DFT results

Compound & Symmetry & Case & Functional & Result \\
\hline
AlTi$_{2}$ZrB & #123 & - & HSE06 & E$_{form}$ -0.5 eV atom⁻¹ \\
ordered Mg$_{0.75}$Zn$_{0.25}$Se$_{0.25}$Te$_{0.75}$ & #8 & +0.75% biaxial strain in the (100) plane & HSE06 & softest optical mode frequency at q = 0 (negative if unstable) 43.66 1/cm \\
WZr$_{3}$Si$_{2}$ & #42 & - & r2SCAN & crystallographic density D$_{x}$ 8.008 g/cm^3; average nearest-neighbor distance ⟨d$_{NN}$⟩ 2.685 Å; cell length a 5.214 Å; b lattice parameter 8.861 Å; lattice parameter c 9.222 Å; mean Zr-site bond distance (CN = 15) 3.123 Å \\
InY$_{2}$S & #166 & - & PBEsol & bulk resistivity × MFP, basal plane 17.12 10⁻¹⁶ Ω m²; ρλ figure of merit for c-axis transport 24.45 10⁻¹⁶ Ω m²; polycrystalline Poisson's ratio ν (Hill average) 0.282; longitudinal wave velocity of the polycrystalline aggregate 4.704 km/s; isotropic aggregate V$_{S}$ 2.591 km/s; Debye temperature from elastic constants 297.4 K \\